[optB86b-vdW] an antiparallel bilayer of CdI2-type ZnI2 in AbC AcB stacking, sites lettered from the bottom, anions in capitals (remark: not checked against measurements): valence-band maximum (VBM) vs. vacuum above the slab = -6.122 eV, conduction band edge with respect to the vacuum level above the slab = -4.306 eV
[r2SCAN with HSE06 band edges] rhombohedral BaTiO₃, Ni substitutional on Ba, chemical potentials referenced to the elemental phases (remark: not checked against measurements): defect formation enthalpy with the Fermi energy at midgap = 6.52 eV, equilibrium charge state for a mid-gap Fermi level = 0.00 e
[ωB97X-D3(BJ)] gas-phase GaHF₂···AlH₃ adduct formed prior to ligand exchange to GaH₂F and AlH₂F, singlet state: entropy change from the isolated reactants at 298 K and 1 bar = -146.9 J/(mol K), r(Ga–Al) for the extra bond linking the two reactants = 2.54 Å, Mayer bond order (MBO) of the additional Ga–Al bond linking the reactants = 0.36, r(H–Al) for the extra bond linking the two reactants = 1.78 Å, Mayer bond order (MBO) of the additional H–Al bond linking the reactants = 0.46, net Hirshfeld charge on the first reactant moiety = -0.09 e
[r2SCAN with semicore states] a-InZnO (In:Zn = 1:3), O atom (bonded to 4 Zn at 1.94 to 2.10 Å), undefected host, quenched structure no. 6 (remark: such values missed their lab check; a learned potential made the glass): ¹⁷O quadrupole coupling C_Q (eQV_zz/h) = 2.29 MHz
[CCSD(T)//ωB97X-D3(BJ)] gas-phase electron–HfF₄(AsH₃) collision process yielding the HfF₃(AsH₃)⁺ fragment ion, a neutral F atom and 2 free electrons (remark: not checked against measurements): 0 K thermochemical threshold energy = 13.10 eV
[transition-state theory with Eckart tunneling on ωB97M-V//ωB97X-D3(BJ)] gas-phase ligand exchange Ru(Me-amd)2(CO)2 + SiH2I2 → Ru(Me-amd)I(CO)2 + SiH2IN(C(CH3)(NCH3))(CH3), Me-amd: N,N'-dimethylacetamidinate (remark: not checked against measurements; overstated, as the saddle lies below the reactants): base-10 logarithm of the high-pressure-limit probability of reaction per collision at 100 °C = -5.8, base-10 logarithm of the high-pressure-limit probability of reaction per collision at 200 °C = -6.2, base-10 logarithm of the high-pressure-limit probability of reaction per collision at 300 °C = -6.5, base-10 logarithm of the high-pressure-limit probability of reaction per collision at 400 °C = -6.6
[detailed balance with unit sticking on r2SCAN+rVV10//rev-vdW-DF2] SiHCl3 adsorbed on Rh(100) (remark: the same calculation in rev-vdW-DF2 missed its lab check on binding energies; some starts fell apart, so it may be short-lived): log₁₀ of the desorption rate coefficient in s⁻¹ at 200 °C = 7.2, log₁₀ of the desorption rate coefficient in s⁻¹ at 300 °C = 8.7, log₁₀ of the desorption rate coefficient in s⁻¹ at 400 °C = 9.6
[r2SCAN+rVV10] OH-terminated amorphous SiO₂ (4.1 OH nm⁻²), reaction O-H* + O-As(NMe2)2* → (O)2As(NMe2)* + HNMe2 (later ligand exchange; following O-H* + As(NMe2)3 → O-As(NMe2)2* + HNMe2; the grafted As is bonded to one O of the surface), cell area 1.45 nm² (remark: one patch of a glass that a learned potential made): net change over the step in the simulation cell's out-of-plane dipole (positive outwards, initial surface to final surface, any gas-phase product removed) = -0.21 e Å
[r2SCAN meta-GGA] w-Zn₀.₆₇Mg₀.₃₃O with 8.33% Ga and 4.17% compensating vacancies on the cation sublattice, unstressed, one Zn₂₆Mg₁₆Ga₄O₄₈ SQS, uniform polarity inversion across the flat-layer hexagonal state (remark: the same calculation in r2SCAN+rVV10 missed its lab check; real films switch at far lower fields): Ec,int from the path's maximum slope, forward direction = 7.3 MV/cm, backward intrinsic coercive field (maximum-slope estimate from the switching path) = 5.8 MV/cm
[r2SCAN meta-GGA] F-43m GaSb with [Te_Sb] = 1.1×10²¹ cm⁻³ (6.25% of Sb sites), periodically repeated neutral impurity, at the pure host's r2SCAN+rVV10 lattice constants, SOC not included (remark: the same calculation in HSE06 missed its lab check): calculated energy gap change due to doping, between the band edges of host character = -0.021 eV
[HSE06 hybrid DFT] •N≡Ga3 dangling bond with an added F, near the interface of SiO₂ on polar-face Al₀.₂₅Ga₀.₇₅N, in the Al₀.₂₅Ga₀.₇₅N, 1.1 Å away from interface 2 with SiO₂, nitrogen face (0001̄) (remark: one site in one model): net spin magnetic moment in charge state +2 = 0.00 Bohr magnetons, closest-neighbor bond length of the F atom, to N, charge state +2 = 1.435 Å, intrinsic atomic orbital (IAO) partial charge of F in charge state +2 = -0.19 e
[LAK on r2SCAN geometries] amorphous Ga-Zn oxide (Ga:Zn = 1:5), O atom (bonded to 1 Ga and 3 Zn; 3.45 Å from the defect) at interstitial H (charge -1; as a hydroxyl; nearest metals Ga at 2.2 Å, Ga at 2.5 Å, Zn at 2.6 Å, Zn at 2.6 Å and Zn at 2.9 Å) (remark: such values missed their lab check; a learned potential made the glass; it may ionize in a larger cell; metals trap two of the electrons, and in HSE06 such forms are almost never as stable as charge +1): ¹⁷O quadrupole coupling C_Q (eQV_zz/h) = -2.31 MHz